{"compound": "TiNb₂N₃", "space_group": "Cm", "method": "AM05", "electronic DOS in a window of about ±0.2 eV centered on the Fermi energy [states/eV per atom]": 0.532}
{"compound": "AsSeCl", "space_group": "C2/m", "method": "r²SCAN+D3(BJ)", "computed VBM–CBM gap [eV]": 1.2}
{"compound": "Sc₂AsPO₆", "space_group": "R3m", "method": "MS1", "computed VBM–CBM gap [eV]": 4.1}
{"compound": "MgY₂Rh₂", "space_group": "Immm", "system": "P = 3 GPa", "method": "hybrid DFT (HSE06)", "electronic DOS in a window of about ±0.2 eV centered on the Fermi energy [states/eV per atom]": 0.408}
{"compound": "ZrTaAlC", "space_group": "Cm", "method": "DFT (PBEsol)", "electronic DOS in a window of about ±0.4 eV centered on the Fermi energy [states/eV per atom]": 0.350, "shear modulus (VRH average) [GPa]": 113.5, "Hill-averaged Young's modulus [GPa]": 277.0, "highest Gamma-point phonon wavenumber of the calculated cell [cm^-1]": 663.4, "enthalpy of mixing ΔH_mix from the R3m end members Zr₂AlC and Ta₂AlC [meV per atom]": -2.871, "ν (Hill average)": 0.220}
{"compound": "NaZnBi", "space_group": "P6₃mc", "method": "PET-OMat-S (machine-learned potential)", "remark": "without LO-TO splitting", "highest optical phonon frequency at Γ [cm^-1]": 160}
{"compound": "ZrTi₂NbN₄", "space_group": "P4/mmm", "method": "LDA (VWN)", "electronic DOS in a window of about ±0.2 eV centered on the Fermi energy [states/eV per atom]": 0.416}
{"compound": "Na₂Zn₂PAs", "space_group": "P6̄m2", "method": "DFT (r2SCAN)", "remark": "doubtful", "directional harmonic mean hole mass ⟨1/mh*⟩⁻¹ [m₀]": 0.181}